First-principles data

When O substituting for N (site 2 of 2) in Hf5ZrN6 (C2/m) (16.7% O) is calculated with GGA-PBEsol, the unit cell dimension a is 5.525 Å, the lattice constant b is 9.538 Å, the c-axis lattice parameter is 5.515 Å, the ⟨d⟩ from the doped site to its 6 NNs is 2.318 Å and the per-atom volume change ΔV/V0 is 0.208 %. We ran LDA on ordered Ge0.25Sn0.25Si0.5O2 (Immm, orthorhombic) and found that its ΔEf is -2.46 eV atom⁻¹. We ran rigid-ion Morse (force field) on ilmenite-type magnesium metastannate(0001) surface (thickness t = 13.9 Å) and found that its surface energy per unit area is 0.98 J m⁻². We ran GGA-PBE on the (010) surface of GaAl3 (C2/m) (14.6 Å film) and found that its WF is 4.12 eV. We ran GGA-PBEsol on ordered In0.5Al0.5N(110) surface (I-42d, tetragonal) (thickness t = 6.7 Å) and found that its ionization energy is 5.30 eV. When Co4Al3Fe (Im-3m, cubic) is calculated with GGA-PBE, the ΔEf is -0.46 eV atom⁻¹. We ran LDA on tetragonal iron hemiboride(101) surface (thickness t = 4.8 Å) (remark: doubtful: it includes the strain energy of another functional's geometry) and found that its surface energy per unit area is 3.39 J m⁻². When the neutral Nb vacancy (VNb) in niobium gallium carbide MAX phase (32-atom simulation cell, with respect to the elemental phases) is calculated with GGA-PBE, the energy of formation is 3.55 eV.